First-principles data

| Crystal | Space group | Method | Result |
|---|---|---|---|
| PtMgO3 | R3c | r²SCAN | B0 201 GPa |
| LiCl·H2O | Cmcm | HSE06 | calculated smallest direct band-gap energy Eg,dir 7.04 eV |
| RhTiMg | P4/nmm | r²SCAN | B0 99 GPa |
| TlNaS3 | Cmc21 | G₀W₀@r2SCAN, before the exciton | calculated G0W0 band gap without excitonic effects 1.68 eV |
| CoCs2F5 | P4/mmm | HSE06 | maximum local magnetic moment 3.18 μ_B; saturation magnetization 0.00 T; energy of the lowest non-ferromagnetic order relative to the ferromagnetic state -29 meV per magnetic atom |
| L12 GaFe3 | - | r²SCAN | rigidity modulus 62 GPa; Young's modulus 166 GPa |
| A-site-ordered perovskite calcium copper ruthenate | - | r²SCAN | maximum local magnetic moment 0.95 μ_B; saturation magnetization 0.29 T; magnitude of the spin polarization at the Fermi level 100 % |
| Pb5ZrTi4O15 | Cmm2 | r2SCAN+rVV10 | mass density 7.93 g/cm^3; energy relative to competing phases 9 meV per atom; cohesive energy per atom 5.99 eV per atom |
| ZnCd3Te4 | I-42m | HSE06+D3 | formation energy per atom -0.48 eV per atom |
| FeAcO3 | Pm-3m | r2SCAN+U | formation energy per atom -2.84 eV per atom |
| AlMn2 | I4/mmm | PBEsol+DMFT at 600 K with a fixed double counting, paramagnetic | energy gap from paramagnetic DMFT 0.0 eV; largest DMFT instantaneous on-site magnetic moment (z component) 3.08 μ_B; largest PM-state long-lived site magnetic moment along one axis calculated with DMFT 2.65 μ_B |
| GaAg2BSe4 | I-4 | HSE06 | calculated band gap Eg 1.99 eV |